DFT results

a-InGaZnO4 obtained at a quenching rate of 270 K ps⁻¹, O atom (neighbours Zn at 1.97 Å (which has 4 O), Zn at 1.99 Å (4 O), In at 2.16 Å (4 O), Zn at 2.24 Å (4 O); 4.4 Å from the defect) at an O vacancy holding one H (charge 0; as H on metal; the missing O was bonded to 1 In and 2 Ga; nearest metals Ga at 1.7 Å, Ga at 1.7 Å, Zn at 2.9 Å, In at 3.4 Å and Zn at 3.5 Å)
functional: HSE06 on r2SCAN geometries
remark: a learned potential made the glass; this form is never the stable one in HSE06
spin-up minus spin-down s-electron count in the atomic PAW sphere: 0.009 electrons
p contribution to the atom's net spin in its projector augmented-wave (PAW) sphere: 0.096 electrons

amorphous Ga-Zn oxide (Ga:Zn = 1:2), H atom (neighbours Ga at 1.62 Å (which has 3 O), Zn at 1.97 Å (3 O); nearest O at 2.76 and 2.85 Å) at an O vacancy holding one H (charge 0; as H on metal; the missing O was bonded to 1 Ga and 3 Zn; nearest metals Ga at 2.0 Å, Zn at 2.0 Å, Zn at 2.3 Å, Zn at 2.4 Å and Ga at 3.6 Å)
functional: LAK on r2SCAN geometries
remark: a learned potential made the glass; this form is never the stable one in HSE06
spin-up minus spin-down s-electron count in the atomic PAW sphere: 0.010 electrons

amorphous GaZnO_x (Ga/Zn = 5/1), Ga atom (neighbours O at 1.83, 1.85 and 1.87 Å; H at 1.61 Å; nearest metal Ga at 3.09 Å; 1.61 Å from the defect) at an O vacancy holding one H (charge 0; as H on metal; the missing O was bonded to 3 Ga; nearest metals Ga at 2.0 Å, Ga at 2.0 Å, Ga at 2.1 Å, Ga at 3.2 Å and Ga at 3.4 Å)
functional: LAK on r2SCAN geometries
remark: a learned potential made the glass; it may ionize in a larger cell; this form is never the stable one in HSE06
spin-up minus spin-down s-electron count in the atomic PAW sphere: 0.013 electrons
p contribution to the atom's net spin in its projector augmented-wave (PAW) sphere: 0.013 electrons
local d spin magnetization in the PAW sphere: 0.002 electrons

amorphous InGaO_x (In/Ga = 1/5), Ga atom (neighbours O at 1.86, 1.90, 1.91 and 1.97 Å; nearest metal Ga at 2.79 Å; 1.82 Å from the defect) at an O vacancy with one H 3.0 Å away (charge 0; as H on metal; the missing O was bonded to 3 Ga; the metals nearest to the vacant site are Ga at 1.6 Å, Ga at 1.8 Å, Ga at 2.2 Å, Ga at 3.5 Å and Ga at 3.5 Å)
functional: LAK on r2SCAN geometries
remark: a learned potential made the glass; this form is never the stable one in HSE06
spin-up minus spin-down s-electron count in the atomic PAW sphere: 0.019 electrons
p contribution to the atom's net spin in its projector augmented-wave (PAW) sphere: 0.024 electrons
local d spin magnetization in the PAW sphere: 0.015 electrons

amorphous GaZnO_x (Ga/Zn = 1/5), Zn atom (neighbours O at 1.94, 1.97, 2.04 and 2.05 Å; nearest metal Ga at 3.18 Å; 5.08 Å from the defect) at an O vacancy holding one H (charge 0; as H on metal; the missing O was bonded to 2 Ga and 1 Zn; nearest metals Ga at 1.9 Å, Ga at 2.1 Å, Zn at 2.5 Å, Zn at 2.8 Å and Zn at 2.8 Å)
functional: LAK on r2SCAN geometries
remark: a learned potential made the glass; it may ionize in a larger cell; this form is never the stable one in HSE06
spin-up minus spin-down s-electron count in the atomic PAW sphere: 0.002 electrons
p contribution to the atom's net spin in its projector augmented-wave (PAW) sphere: 0.001 electrons
local d spin magnetization in the PAW sphere: 0.001 electrons

amorphous GaZnO_x (Ga/Zn = 2/1), Ga atom (neighbours O at 1.85, 1.88, 1.89, 1.97 and 2.04 Å; nearest metal Zn at 2.85 Å; 3.62 Å from the defect) at an O vacancy (charge +1; the missing O was bonded to 2 Ga and 1 Zn; nearest metals Ga at 1.6 Å, Zn at 1.8 Å, Ga at 3.1 Å, Zn at 3.3 Å and Ga at 3.5 Å)
functional: r²SCAN
remark: a learned potential made the glass; this form is never the stable one in HSE06
spin-up minus spin-down s-electron count in the atomic PAW sphere: 0.002 electrons
p contribution to the atom's net spin in its projector augmented-wave (PAW) sphere: 0.001 electrons
local d spin magnetization in the PAW sphere: 0.001 electrons

a-InGaZnO (In:Ga:Zn = 1:2:1), In atom (neighbours O at 2.04, 2.12, 2.15, 2.16, 2.21 and 2.61 Å; nearest metal Ga at 3.03 Å; 4.93 Å from the defect) at an O vacancy holding one H (charge 0; as H on metal; the missing O was bonded to 2 Ga and 1 Zn; nearest metals Zn at 1.7 Å, Ga at 1.9 Å, Ga at 1.9 Å, Ga at 3.1 Å and Zn at 3.3 Å)
functional: HSE06 on r2SCAN geometries
remark: a learned potential made the glass; it may ionize in a larger cell; this form is never the stable one in HSE06
spin-up minus spin-down s-electron count in the atomic PAW sphere: 0.008 electrons
p contribution to the atom's net spin in its projector augmented-wave (PAW) sphere: 0.003 electrons
local d spin magnetization in the PAW sphere: 0.001 electrons

amorphous Ga2O3, O atom (neighbours Ga at 1.87 Å (which has 4 O), Ga at 1.88 Å (5 O), Ga at 1.99 Å (4 O); 2.6 Å from the defect) at an O vacancy holding one H (charge 0; as H on metal; the missing O was bonded to 3 Ga; nearest metals Ga at 1.5 Å, Ga at 1.7 Å, Ga at 2.7 Å, Ga at 2.8 Å and Ga at 3.4 Å)
functional: LAK on r2SCAN geometries
remark: a learned potential made the glass; this form is never the stable one in HSE06
spin-up minus spin-down s-electron count in the atomic PAW sphere: 0.008 electrons
p contribution to the atom's net spin in its projector augmented-wave (PAW) sphere: 0.041 electrons

amorphous In-Ga oxide (In:Ga = 2:1), O atom (neighbours Ga at 1.88 Å (which has 4 O), In at 2.11 Å (3 O), In at 2.23 Å (6 O), In at 2.47 Å (6 O); 3.99 Å from the defect) at an O vacancy holding one H (charge 0; as H on metal; the missing O was bonded to 2 In and 2 Ga; nearest metals Ga at 1.9 Å, Ga at 2.1 Å, In at 2.2 Å, In at 2.6 Å and Ga at 3.4 Å)
functional: LAK on r2SCAN geometries
remark: a learned potential made the glass; the structure isn't a minimum in HSE06; it may ionize in a larger cell; this form is never the stable one in HSE06
spin-up minus spin-down s-electron count in the atomic PAW sphere: 0.005 electrons
p contribution to the atom's net spin in its projector augmented-wave (PAW) sphere: 0.047 electrons

a-InGaZnO (In:Ga:Zn = 1:1:2), H atom (neighbours Zn at 1.77 Å (which has 3 O), In at 1.93 Å (4 O); nearest O at 2.65 and 2.70 Å) at an O vacancy holding one H (charge 0; as H on metal; the missing O was bonded to 2 In and 2 Zn; nearest metals In at 2.0 Å, Zn at 2.1 Å, In at 2.2 Å, Zn at 2.2 Å and Zn at 3.5 Å)
functional: r²SCAN
remark: a learned potential made the glass; this form is never the stable one in HSE06
spin-up minus spin-down s-electron count in the atomic PAW sphere: 0.027 electrons

amorphous InGaO_x (In/Ga = 1/2), O atom (neighbours Ga at 1.84 Å (which has 4 O), Ga at 1.91 Å (5 O), Ga at 1.93 Å (3 O); 2.57 Å from the defect) at an O vacancy with one H 2.4 Å away (charge 0; as H on metal; the missing O was bonded to 2 In and 1 Ga; the metals nearest to the vacant site are Ga at 1.7 Å, In at 2.0 Å, In at 2.6 Å, In at 3.1 Å and Ga at 3.5 Å)
functional: r²SCAN
remark: a learned potential made the glass; this form is never the stable one in HSE06
spin-up minus spin-down s-electron count in the atomic PAW sphere: 0.007 electrons
p contribution to the atom's net spin in its projector augmented-wave (PAW) sphere: 0.046 electrons

amorphous InZnO_x (In/Zn = 1/5), O atom (neighbours Zn at 1.98 Å (which has 4 O), Zn at 2.03 Å (4 O), In at 2.11 Å (3 O), In at 2.34 Å (5 O); 3.35 Å from the defect) at an O vacancy with one H 2.7 Å away (charge 0; as H on metal; the missing O was bonded to 1 In and 2 Zn; the metals nearest to the vacant site are In at 1.7 Å, Zn at 2.2 Å, Zn at 2.5 Å, Zn at 2.6 Å and Zn at 3.1 Å)
functional: LAK on r2SCAN geometries
remark: a learned potential made the glass; this form is never the stable one in HSE06
spin-up minus spin-down s-electron count in the atomic PAW sphere: 0.003 electrons
p contribution to the atom's net spin in its projector augmented-wave (PAW) sphere: 0.054 electrons

a-InGaZnO (In:Ga:Zn = 5:1:6), Ga atom (neighbours O at 1.81, 1.89 and 1.89 Å; H at 1.62 Å; nearest metal In at 3.04 Å; 1.62 Å from the defect) at an O vacancy holding one H (charge 0; as H on metal; the missing O was bonded to 1 In, 1 Ga and 1 Zn; nearest metals Ga at 2.0 Å, In at 2.1 Å, Zn at 2.5 Å, Zn at 3.3 Å and Zn at 3.7 Å)
functional: r²SCAN
remark: a learned potential made the glass; it may ionize in a larger cell; this form is never the stable one in HSE06
spin-up minus spin-down s-electron count in the atomic PAW sphere: 0.009 electrons
p contribution to the atom's net spin in its projector augmented-wave (PAW) sphere: 0.017 electrons
local d spin magnetization in the PAW sphere: 0.003 electrons

amorphous In2O3, In atom (neighbours O at 2.04, 2.10, 2.10 and 2.32 Å; nearest metal In at 3.16 Å; 1.62 Å from the defect) at an O vacancy with one H 3.3 Å away (charge 0; as H on metal; the missing O was bonded to 3 In; the metals nearest to the vacant site are In at 1.6 Å, In at 2.1 Å, In at 2.4 Å, In at 3.1 Å and In at 3.8 Å)
functional: r²SCAN
remark: a learned potential made the glass; this form is never the stable one in HSE06
spin-up minus spin-down s-electron count in the atomic PAW sphere: 0.042 electrons
p contribution to the atom's net spin in its projector augmented-wave (PAW) sphere: 0.040 electrons
local d spin magnetization in the PAW sphere: 0.011 electrons

a-InGaZnO (In:Ga:Zn = 1:4:1), O atom (neighbours Ga at 1.86 Å (which has 4 O), Zn at 1.90 Å (4 O), Ga at 1.98 Å (4 O); 2.57 Å from the defect) at an O vacancy (charge +1; the missing O was bonded to 2 Ga and 1 Zn; nearest metals Ga at 1.7 Å, Ga at 2.5 Å, Zn at 2.6 Å, Ga at 2.9 Å and Ga at 3.5 Å)
functional: r²SCAN
remark: a learned potential made the glass; it may ionize in a larger cell; this form is never the stable one in HSE06
spin-up minus spin-down s-electron count in the atomic PAW sphere: 0.013 electrons
p contribution to the atom's net spin in its projector augmented-wave (PAW) sphere: 0.035 electrons

a-InGaZnO (In:Ga:Zn = 2:1:1), H atom (neighbours Ga at 1.70 Å (which has 4 O), In at 2.04 Å (2 O); nearest O at 2.54 and 2.68 Å) at an O vacancy holding one H (charge 0; as H on metal; the missing O was bonded to 1 In, 1 Ga and 1 Zn; nearest metals Ga at 1.7 Å, Zn at 1.9 Å, In at 2.5 Å, In at 3.7 Å and In at 3.9 Å)
functional: HSE06 on r2SCAN geometries
remark: a learned potential made the glass; it may ionize in a larger cell; this form is never the stable one in HSE06
spin-up minus spin-down s-electron count in the atomic PAW sphere: 0.019 electrons

a-InGaZnO (In:Ga:Zn = 2:3:1), O atom (neighbours Ga at 1.81 Å (which has 3 O), Ga at 2.08 Å (5 O), In at 2.12 Å (5 O); 2.86 Å from the defect) at an O vacancy with one H 2.3 Å away (charge 0; as H on metal; the missing O was bonded to 2 In and 1 Ga; the metals nearest to the vacant site are Ga at 1.6 Å, In at 1.9 Å, In at 3.3 Å, In at 3.4 Å and Ga at 3.6 Å)
functional: LAK on r2SCAN geometries
remark: a learned potential made the glass; this form is never the stable one in HSE06
spin-up minus spin-down s-electron count in the atomic PAW sphere: 0.006 electrons
p contribution to the atom's net spin in its projector augmented-wave (PAW) sphere: 0.092 electrons

amorphous GaZnO_x (Ga/Zn = 1/1), H atom (neighbours Ga at 1.56 Å (which has 3 O); nearest O at 2.40 and 2.72 Å) at an O vacancy with one H 3.2 Å away (charge 0; as H on metal; the missing O was bonded to 2 Ga and 1 Zn; the metals nearest to the vacant site are Ga at 1.6 Å, Zn at 1.7 Å, Zn at 2.6 Å, Ga at 3.1 Å and Ga at 3.2 Å)
functional: HSE06 on r2SCAN geometries
remark: a learned potential made the glass; this form is never the stable one in HSE06
spin-up minus spin-down s-electron count in the atomic PAW sphere: 0.013 electrons

a-InGaZnO (In:Ga:Zn = 3:2:1), O atom (neighbours Ga at 1.82 Å (which has 4 O), In at 2.15 Å (4 O), Zn at 2.16 Å (5 O), Zn at 2.28 Å (4 O); 2.67 Å from the defect) at an O vacancy with one H 2.8 Å away (charge 0; as H on metal; the missing O was bonded to 1 In, 1 Ga and 2 Zn; the metals nearest to the vacant site are Ga at 2.0 Å, In at 2.0 Å, Zn at 2.2 Å, Zn at 2.5 Å and In at 3.6 Å)
functional: HSE06 on r2SCAN geometries
remark: a learned potential made the glass; it may ionize in a larger cell; this form is never the stable one in HSE06
spin-up minus spin-down s-electron count in the atomic PAW sphere: 0.005 electrons
p contribution to the atom's net spin in its projector augmented-wave (PAW) sphere: 0.040 electrons

amorphous InZnO_x (In/Zn = 5/1), In atom (neighbours O at 2.15, 2.21, 2.21, 2.25, 2.28 and 2.32 Å; nearest metal Zn at 3.23 Å; 6.36 Å from the defect) at an O vacancy holding one H (charge 0; as H on metal; the missing O was bonded to 4 In; nearest metals In at 1.8 Å, In at 2.4 Å, In at 2.7 Å, In at 2.7 Å and Zn at 3.4 Å)
functional: LAK on r2SCAN geometries
remark: a learned potential made the glass; it may ionize in a larger cell; this form is never the stable one in HSE06
spin-up minus spin-down s-electron count in the atomic PAW sphere: 0.002 electrons
p contribution to the atom's net spin in its projector augmented-wave (PAW) sphere: 0.001 electrons
local d spin magnetization in the PAW sphere: 0.000 electrons

a-InGaZnO (In:Ga:Zn = 1:3:2), In atom (neighbours O at 2.10, 2.11, 2.11, 2.15 and 2.21 Å; nearest metal Ga at 3.04 Å; 4.73 Å from the defect) at an O vacancy holding one H (charge 0; as H on metal; the missing O was bonded to 1 In and 2 Ga; nearest metals Ga at 1.7 Å, In at 2.2 Å, Ga at 2.8 Å, Ga at 2.8 Å and Ga at 3.3 Å)
functional: HSE06 on r2SCAN geometries
remark: a learned potential made the glass; this form is never the stable one in HSE06
spin-up minus spin-down s-electron count in the atomic PAW sphere: 0.002 electrons
p contribution to the atom's net spin in its projector augmented-wave (PAW) sphere: 0.000 electrons
local d spin magnetization in the PAW sphere: 0.000 electrons

a-InGaZnO (In:Ga:Zn = 1:3:6), Zn atom (neighbours O at 1.94, 1.96, 2.03 and 2.08 Å; nearest metal Zn at 2.90 Å; 4.67 Å from the defect) at an O vacancy holding one H (charge 0; as H on metal; the missing O was bonded to 3 In and 1 Zn; nearest metals Zn at 2.3 Å, In at 2.3 Å, In at 2.3 Å, In at 2.6 Å and In at 3.0 Å)
functional: LAK on r2SCAN geometries
remark: a learned potential made the glass; it may ionize in a larger cell; this form is never the stable one in HSE06
spin-up minus spin-down s-electron count in the atomic PAW sphere: 0.010 electrons
p contribution to the atom's net spin in its projector augmented-wave (PAW) sphere: 0.004 electrons
local d spin magnetization in the PAW sphere: 0.001 electrons

amorphous In-Zn oxide (In:Zn = 2:1), H atom (neighbours Zn at 1.77 Å (which has 4 O), In at 2.02 Å (5 O), In at 2.14 Å (4 O); nearest O at 2.35 and 2.55 Å) at an O vacancy with one H 3.1 Å away (charge 0; as H on metal; the missing O was bonded to 3 In and 1 Zn; the metals nearest to the vacant site are In at 1.8 Å, In at 2.2 Å, In at 2.2 Å, In at 3.4 Å and In at 3.5 Å)
functional: LAK on r2SCAN geometries
remark: a learned potential made the glass; the structure isn't a minimum in HSE06; this form is never the stable one in HSE06
spin-up minus spin-down s-electron count in the atomic PAW sphere: 0.027 electrons